First-principles data

- Fr2K3Cl5 (space group C2/m): HSE calculated VBM–CBM gap 5.71 eV
- Rb₃AlGa₂Bi₃H₃ (space group R3, no. 146): HISS+SOC (remark: doubtful: the gap is so narrow that the bands may be inverted) hole effective mass m$_h$* harmonically averaged over directions 0.040 m0
- Au$_2$S$_2$SiTe$_2$Zn (space group C2): HSE cell volume per atom 26.9 Å^3/atom
- ScGaAlN$_3$ (scandium gallium aluminum nitride) (space group I4mm), under 2.5 GPa: HSE calculated VBM–CBM gap 1.96 eV